{"compound": "AuBiIn", "space_group": "F-43m", "method": "PBEsol", "lowest Γ-point phonon frequency excluding acoustic modes (imaginary reported as negative) [cm^-1]": 86.33}
{"compound": "L12 AuAg₃", "system": "on the lattice of Ag3In", "method": "PBE", "electronic density of states near the Fermi level (within about 0.2 eV) [states/eV per atom]": 0.274, "average electron speed at the Fermi level [10⁵ m/s]": 10.51}